First-principles data

Crystal  Symmetry  System  Functional  Result
monoclinic HfO₂  -  point defect Cᵢ  HSE06 hybrid DFT  closest carbon–oxygen distance, charge state -2 1.40 Å
MgZnO2  Pmc21  C on O's site, an ordered alloy, on the 2a site with 2 Mg + 2 Zn neighbours at a mean 1.98 Å  HSE06 hybrid DFT  closest carbon–oxygen distance, charge state +2 1.28 Å; off-centre displacement of the C atom at charge +2 2.39 Å; closest carbon–zinc distance, charge state 0 1.98 Å; off-centre displacement of the C atom at charge 0 0.17 Å; closest carbon–zinc distance, charge state -1 1.95 Å; off-centre displacement of the C atom at charge -1 0.11 Å